At the DFT-HSE06 level, a neutral Rb vacancy in Rb2GeCl4Br2 (I4/mmm) (36-atom cell, from the pure elements) (remark: doubtful: it includes the strain energy of another functional's geometry) shows a defect formation enthalpy ΔH_f of 5.8 eV.

At the r2SCAN+SOC level, the point defect Zn_Y^{0} in YRhZn (P31m) (vs. pure elements, 27 atoms/cell) (remark: doubtful: it includes the strain energy of another functional's geometry) shows a defect formation enthalpy ΔH_f of 1.9 eV.